Calculated properties

When the (100) surface plane of CsRbCaCl4 (I4mm, no. 107) (10.6 Å film) is calculated with GAM, the calculated bandgap is 4.71 eV.
We ran WC on MgCu3Ga2 (P63/mmc, no. 194) and found that its density of states N(E) averaged over approximately EF ± 0.4 eV is 0.277 states/eV per atom.
We ran HSE06 hybrid DFT on the (11-20) surface of VSnO2 (R-3m) (6.1 Å film) (remark: doubtful) and found that its workfunction is 4.07 eV.
When neutral Ga_Ni in SrMgNiGa (R3m, no. 160) (32-atom cell) is calculated with HISS, the density of states N(E) averaged over approximately EF ± 0.4 eV is 0.448 states/eV per atom.
When the (001) surface plane of Hf4NbN4 (I4/m, no. 87) (9.1 Å film) is calculated with HSE06 hybrid DFT, the calculated bandgap is 0.00 eV.
We ran HSE06 hybrid DFT on neutral V_Ge (next to 2 S, 3 Se and 1 Te) in Ge3SSeTe (P1, no. 1) (36-atom cell) and found that its calculated width of the largest electronic gap close to EF is 0.677 eV and its calculated energy separation between the highest filled and lowest empty states is 0.000 eV.
We ran r2SCAN meta-GGA on neutral Mg_Hg (site 2 of 2) in MgCdHgTe3 (P-4m2, no. 115) (24-atom cell, from the pure elements) and found that its E_form is -1.72 eV.
When Ca2AgIn (Fm-3m, no. 225) is calculated with MACE-MPA-0 (machine-learned potential) (remark: without LO-TO splitting), the maximum zone-center phonon frequency (no LO-TO splitting) is 155 cm-1.
When a neutral O vacancy (site 1 of 2) in K2PbCr2O8 (R-3m) (26-atom cell) is calculated with DFT (PBEsol), the net μ_spin per cell is 2 μ_B and the largest atomic spin magnetic moment is 1.370 μ_B.
When the (100) surface plane of Cs2AgAuCl2Br4 (I4/mmm, no. 139) (7.5 Å film) is calculated with HSE06 hybrid DFT, the calculated bandgap is 2.25 eV.
When Sc2FePt (P4/mmm, no. 123) is calculated with r2SCAN meta-GGA, the cell parameter a is 3.210 angstrom, the lattice constant c is 6.283 angstrom, the calculated density is 8.742 g/cc, the mean nearest-neighbour distance is 2.735 angstrom and the minimum distance between any two atoms is 2.708 angstrom.
When Ir_Co in TiCo (Pm-3m, no. 221) (1 in 16) is calculated with DFT (PBEsol), the density of states N(E) averaged over approximately EF ± 0.4 eV is 1.112 states/eV per atom, the spin polarization near the Fermi level is 12.78 %, the net μ_spin per cell is 11.67 μ_B and the largest atomic spin magnetic moment is 0.937 μ_B.
When the (100) surface of Fe2TlSe2 (I4/mmm) (5.4 Å film) is calculated with PBEsol+DMFT, the largest screened d-shell local moment in the paramagnetic phase is 2.623 μ_B and the largest unscreened (instantaneous) d-shell local moment is 2.807 μ_B.
When S substituting for Se (next to 4 Cr) in MgCr5Se8 (I-4m2) (1 in 16) is calculated with DFT-LDA, the density of states N(E) averaged over approximately EF ± 0.4 eV is 0.318 states/eV per atom, the spin polarization near the Fermi level is 97.37 %, the net μ_spin per cell is 32 μ_B and the largest atomic spin magnetic moment is 3.612 μ_B.
When Ag_Ir in Mg2IrAl3 (R-3m, no. 166) (1 in 8) is calculated with DFT (PBEsol), the ΔE_sub is 1.84 eV.
We ran HSE06 hybrid DFT on Al_Si (site 2 of 2) in CaSi3 (I4/mmm, no. 139) (1 in 48) and found that its ΔE_sub is -0.10 eV.
We ran HSE06 hybrid DFT on the (11-20) surface plane of dichromium carbide (R-3m, no. 166) (5.5 Å film) (remark: doubtful: it includes the strain energy of another functional's geometry) and found that its E_surf is 3.55 J/m^2.
We ran ωB97X on neutral V_Br (4-fold site) in RaSrBr4 (R-3m, no. 166) (24-atom cell) and found that its calculated width of the largest electronic gap close to EF is 4.433 eV, its calculated energy separation between the highest filled and lowest empty states is 2.735 eV, its net μ_spin per cell is 1 μ_B and its largest atomic spin magnetic moment is 0.023 μ_B.
When neutral Au_Ir (site 1 of 3) in Ir5AuZn6 (Immm, no. 71) (24-atom cell, from the pure elements) is calculated with SevenNet-l3i5 (machine-learned potential), the E_form is -0.10 eV.
When Zn_In (next to 6 S) in In2Sb2S3Te3 (R3m, no. 160) (25% Zn) is calculated with vdW-DF-cx, the calculated energy separation between the highest filled and lowest empty states is 0.000 eV.
We ran DFT (PBEsol) on the (110) surface plane of UAu2Al2 (Cmme, no. 67) (4.3 Å film) (remark: not the ground state) and found that its net spin moment is 0.63 μB per atom.
When Y4TaN5 (I4, no. 79) is calculated with r²SCAN+D3(BJ), the calculated bandgap is 0.00 eV.
We ran DFT (PBEsol) on the (110) surface plane of Sn2HgS3 (I4/mmm, no. 139) (11.5 Å film) and found that its E_vac − E_CBM is 4.21 eV.
When Fe4PdNi7 (P-1) is calculated with PET-OMat-S (machine-learned potential), the bulk modulus is 169 GPa.